rev-vdW-DF2 predicts that solid In(iPr-guan)2Cl (molecular crystal, space group P21/c, 4 formula units per primitive cell, hypothetical packing copied from the Al analogue) has an average In–Cl bond length of 2.447 angstrom, an average In–N bond length of 2.224 angstrom, a shortest intermolecular Cl···H distance of 2.51 angstrom, a smallest intermolecular H–H separation of 2.17 angstrom, a shortest intermolecular C···H distance of 2.86 angstrom and a shortest intermolecular In···C distance of 4.25 angstrom.

DD-RSH-CAM gives Ag in an interstitial position (Agᵢ) in rutile magnesium fluoride (remark: the guest may have taken a host atom's site) a distance between Ag and its nearest neighbor F in the +3 charge state of 1.83 angstrom, a distance between Ag and its nearest neighbor F in the +2 charge state of 1.97 angstrom, a distance between Ag and its nearest neighbor F in the +1 charge state of 2.14 angstrom and a distance between Ag and its nearest neighbor F in the -1 charge state of 2.43 angstrom.

harmonic transition-state theory on optB88-vdW//rev-vdW-DF2 gives Hf(N(CH₃)₂)3(NH)* ⟶ Hf(N(CH₃)₂)3* + NH* at the Hf/N-terminated HfN(100) surface (remark: the same calculation in rev-vdW-DF2 missed its lab check on barriers) a log10(k1/s⁻¹), forward step, T = 200 °C of -9.5, a log10(k1/s⁻¹), forward step, T = 300 °C of -5.7, a log10(k1/s⁻¹), forward step, T = 400 °C of -3.0 and a lg(k_rev/s⁻¹) at 300 °C, site-normalised, unit coverages of 9.8.

DFT (r2SCAN) gives Nb-site Mn (MnNb) in rhombohedral lithium niobate (space group R3c, No. 161) a distance between Mn and its nearest neighbor O in the -3 charge state of 2.02 angstrom and an off-center displacement of Mn (charge state -3) of 0.05 angstrom.

LDA on r²SCAN+rVV10 geometries predicts that a (0001)-cut slab of B4 (wurtzite, P63mc) GaN with 6 cationic layers and vacuum on both sides ((2×2) surface cell, NH₂⁻ on the positive face and H⁺ on the negative face, 1 of each added per 35 Å²) (remark: not checked against measurements; unsure, as the film's gap is nearly or fully closed in r2SCAN+rVV10; without spin, though a triplet is lower in r2SCAN+rVV10; it may have no barrier to the lower form; sensitive to the arrangement of H; only metastable) has an E_vac(P+ face) − E_vac(P− face) of -2.49 eV.

PBE0-D3(BJ)/SMD//B3LYP-D4 predicts that In-As bond breaking by OH⁻(aq) in InAs modeled as an In(OH)₂(H₂O)-AsH₂ cluster (hydrolysis reaction, 6 additional explicit waters, etchant concentration 1 mol/L) (remark: this method missed its lab check; includes the metal's uptake of water; the metal may hold too few waters) has a reactant-complex free energy at 25 °C, referenced to the free reactants of -49.1 kJ mol⁻¹, a ΔG_TS1 vs. separate reactants (In-As breaking, 25 °C) of 59.6 kJ mol⁻¹, a ΔG(INT) vs. separated reactants, bond cleaved and no new non-water ligand on the metal, 25 °C of 48.0 kJ mol⁻¹, a relative Gibbs energy of TS2 (hydrogen transfer, 25 °C, separated reactants as zero) of 56.0 kJ mol⁻¹ and a ΔG of the product complex vs. separated reactants (25 °C) of 8.7 kJ mol⁻¹.

r²SCAN+rVV10//rev-vdW-DF2 predicts that the reaction SiH3CH3* → CH3* + SiH3* on Si-terminated NiSi2(111) precovered with 5.2 CH3 per nm² (surface cell area 1.15 nm²) (remark: the same calculation in rev-vdW-DF2 missed its lab check on clean surfaces' barriers; it binds differently on the clean surface) has a transition-state destabilization relative to the clean surface, both energies referenced to the gas (positive = less stable) of 0.24 eV.

RPBE//rev-vdW-DF2 gives atomic C adsorbed on Ir(111) precovered with 7.8 CO per nm² (1.03 nm² cell) (remark: the same calculation in rev-vdW-DF2 missed its lab check on clean surfaces) a formation energy referenced to gas-phase CH₄ and H₂ of 2.32 eV and a ΔΔE_ads vs. clean surface (positive = weaker binding) of 0.58 eV.

DFT (PBEsol) gives the band of the C-C stretch of CH3 bonded to C (mixed with the rock of CH3 bonded to C; skeletal bend at C bonded to three C and N; the highest in wavenumber of 3 such; 4 modes per cell) at the reacting site after the step N-H* + Mo(NtBu)2(NMe2)2 → N-Mo(NtBu)2(NMe2)* + HNMe2 on β-Si3N4(0001) with 6.0 NH2 and 6.0 NH per nm² (1.5 nm² cell) (remark: not checked against measurements; the product may have lower forms; rough, from few k-points) an IR band intensity per simulation cell (sum over both field directions parallel to the surface) of 85 km/mol.

r²SCAN-D4/SMD//B3LYP-D4 gives aqueous-phase B–F bond cleavage in [BF₃-F]⁻ by H2O with assistance from HF (3 extra explicit water molecules, etchant 1 M, non-lowest alternative pathway, dissociative route) (remark: this method missed its lab check; rough, as a constrained structure stands in for a saddle) a free energy of activation ΔG_act (25 °C, max. rise from reactants or any prior minimum) of 145.6 kJ mol⁻¹.

RPBE//rev-vdW-DF2 gives the reaction Ru(PhEt)(chd)* → Ru(chd)* + PhEt* on Ru(10-15) precovered with 5.9 NH per nm² (1.69 nm² cell, PhEt: ethylbenzene, chd: 1,3-cyclohexadiene) (remark: the layer rearranges into a higher form than its reference, and a lower one may exist; the search may have missed a lower arrangement of the layer; the clean surface's value is doubtful) a transition-state destabilization relative to the clean surface, both energies referenced to the gas (positive = less stable) of 3.41 eV.

r²SCAN on HSE06 geometries gives the Ta–Hf complex (TaZr–HfZr) in monoclinic zirconium dioxide (space group P2₁/c, No. 14) (charge 0, spin 1/2, about C1 symmetry, nucleus: Zr with 7 O at 2.05 to 2.29 Å, 3.44 Å from the atom with the most spin) (remark: hardly checked against measurements for such a metal; the isotropic part lacks core polarization; in a test radical the isotropic part was over 25% off the all-electron value) an axial hyperfine parameter b of ⁹¹Zr (defined by A∥ = a + 2b) of 0.68 MHz.

hybrid DFT (HSE06) gives Ru in an interstitial position (Ruᵢ) in tungsten(VI) oxide (space group P2₁/c, No. 14) (remark: a lower state may be missing; a less sure level; this method missed its lab check on levels) a PL FWHM (300 K, electron capture, initial charge +5) of 0.56 eV.

a mean-field microkinetic model on optB88-vdW//rev-vdW-DF2 (worse than guessing on published processes) predicts that thermal ALD of CoSi2 on Co/Si-terminated CoSi2(110) from Co(acac)3, then SiHCl3, then H2 (doses: 10 Pa for 2 s then 100 Pa for 10 s then 100 Pa for 10 s, with 5 s purges, acac: acetylacetonate) (remark: this model missed its lab check; the model has no sink for the precursor's carbon, so any that stays limits growth; some by-products' volatility is assumed; saturation is unsure, as dense layers rebuild the surface; no growth of CoSi2, with solid C favoured; that may be false, as this functional puts deposition too far uphill; not yet steady) has a net Co GPC at 300 °C of 0.00 atoms/nm² and a net Si GPC at 300 °C of -0.0060 atoms/nm².

r²SCAN+rVV10 predicts that the reaction Cr* + 3 F* + Hhfac(g) → Cr vacancy + CrF2(hfac)(g) + HF(g) at a top Cr atom (originally bonded to 5 F) on CrF₃(011̄2) (5-fold-coordinated site) (1.27 nm² surface cell) (remark: this method missed its lab check on which materials etch; includes a rearrangement of the surface) has an energy of the overall reaction per atom removed of 5.60 eV.

G0W0@ωB97X-D3(BJ)//ωB97X-D3(BJ) predicts that gaseous GaCl2(OPh) (name: dichloro(phenoxo)gallium) (remark: not checked against measurements) has a BE of occupied level 8 (levels counted from the highest, degeneracies grouped) of 12.9 eV, a BE of occupied level 9 (levels counted from the highest, degeneracies grouped) of 13.4 eV, a BE of occupied level 10 (levels counted from the highest, degeneracies grouped) of 14.3 eV, a BE of occupied level 11 (levels counted from the highest, degeneracies grouped) of 14.7 eV, a BE of occupied level 12 (levels counted from the highest, degeneracies grouped) of 14.9 eV and a BE of occupied level 13 (levels counted from the highest, degeneracies grouped) of 15.5 eV.

LDA on r²SCAN+rVV10 geometries predicts that a short-circuited NbN(111)/Al₀.₈₆B₀.₁₄N(0001)/NbN(111) capacitor with a wurtzite film and Nb-terminated electrodes (thickness: 8 cation planes, alloy ordering: zigzag chains of the minority cation, electrodes: B1 NbN strained to the film, domain state: single) (remark: not checked against measurements; an electrode reconstructed; an interface reacted) has an out-of-plane E-field in the film (negative if depolarizing) of 2.3 MV/cm.

DFT (r2SCAN) gives an excess Na atom in non-crystalline Ru₇₂B₂₈ (initially placed in the largest voids and relaxed, averaged over sites) (remark: not checked against measurements; a learned potential made the glass; other atoms move most in some hops) an E_sol(TS) of the lowest-barrier hop, ref. bulk Na of 4.32 eV.

PBEsol on HSE06 geometries gives Si-site Mg (MgSi) in 3C-silicon carbide (space group F4̄3m, No. 216) (3C polytype, charge 0, spin 1, about C3v symmetry, nucleus: Si with 4 C at 1.89 Å, 3.43 Å from the atom with the most spin, mean of 3 alike) a Voronoi atomic spin population ρ of 0.000 electrons.

hybrid DFT (HSE06) gives the vacancy–Ga complex (VGe–GaGe) in diamond-cubic germanium (space group Fd3̄m, No. 227) (at the measured lattice, charge -2, spin 1/2, about Cs symmetry, nucleus: Ge with 4 Ge at 2.45 Å, 4.29 Å from the atom with the most spin, mean of 2 alike) (remark: probably depends on the cell's size; sensitive to the k-mesh; the isotropic part lacks core polarization) a principal HFCC A(⁷³Ge), smallest in magnitude of -2.87 MHz, an intermediate-magnitude principal value of the ⁷³Ge hyperfine tensor of -2.94 MHz and a largest-magnitude principal value of the ⁷³Ge hyperfine tensor of -6.31 MHz.

r²SCAN on HSE06 geometries gives the Mg–C complex (MgHf–CO) in m-hafnia (charge -1, spin 1/2, on the O site with 3 Hf at a mean 2.08 Å, about C1 symmetry, nucleus: Hf with 7 O at 2.03 to 2.23 Å, 3.08 Å from the atom with the most spin) (remark: this charge is never the stable one) a Voronoi atomic spin population ρ of 0.015 electrons.

DFT (PBEsol) gives the band of the Si-O stretch of OH bonded to Hf and Si (one mode per cell) at the reacting site before the step O-HfCl3* + MeOH → O-HfCl2(OMe)* + HCl (earlier: HfCl4 binds at O-H and loses Cl as HCl) on α-cristobalite SiO₂(101) slab bearing 4.9 single silanols (≡Si-OH) per square nanometer of surface (cell area 1.6 nm²) (remark: such values missed their lab check in r2SCAN+rVV10; less sure, as it couples to atoms that were held) a ν̃_harm of 809 cm-1.

rev-vdW-DF2 predicts that the reaction Ru(EtCp)2* → Ru(EtCp)* + (EtCp)* on Al-terminated RuAl(100) precovered with 4.3 C2H5 per nm² (surface cell area 1.61 nm²) (remark: the saddle has no imaginary mode on a rigid slab; DFT didn't follow the whole path) has a transition-state Ru–C bond length for the bond being broken of 3.14 angstrom, a q_Bader(ads) at the TS of -0.27 e and a ZPE correction to the forward barrier of -0.06 eV.

rev-vdW-DF2 gives TiBr4 adsorbed on Si-terminated C54-TiSi2(111) precovered with 8.8 CH3 per nm² (1.36 nm² cell) (remark: this method missed its lab check on clean surfaces; the surface itself rearranges; an adsorbed state may be short-lived; may include a further rebuilding of the surface; it binds differently on the clean surface) a ΔΔE_ads vs. clean surface (positive = weaker binding) of 0.47 eV.